Simulation summary

| Compound | Space group | Case | Method | Result |
|---|---|---|---|---|
| diarsenic triselenide | C2/m | at 3 GPa | HSE06+D3 | first-shell Se bond distance (max.) 2.761 Å; ΔV/V0 -9.541 % |
| Zr3TiSe4 | Fdd2 | -1.6% biaxial strain in the (100) plane | r2SCAN | first-shell Se bond distance (max.) 2.767 Å; perpendicular strain ε⊥ along the (100) normal 1.833 % |
| Sc4PSeS2 | P2/m | +2% biaxial strain in the (100) plane | r2SCAN | first-shell Se bond distance (max.) 2.765 Å; perpendicular strain ε⊥ along the (100) normal -1.639 % |
| diindium selenide | C2/m | +2.4% biaxial strain in the (100) plane | PBEsol | first-shell Se bond distance (max.) 2.933 Å; perpendicular strain ε⊥ along the (100) normal -2.765 % |